{"compound": "Si DB backed by three Si atoms near the Si(001)/HfO₂ interface", "system": "0.7 Å into the Si from interface 2, the lower (001) face of Si against HfO2, total charge 0, reaction: Si• + H2S → Si-SH + H", "method": "RPBE + transition-state theory with a kT/h prefactor", "remark": "one path at one site in one model; a route with other bond changes is lower; the released atom ends up bonded, not free; not checked against measurements", "log10 of the zero-point-corrected reverse rate per second (at 125 °C)": 1.1, "log10 of the zero-point-corrected reverse rate per second (at 400 °C)": 6.1}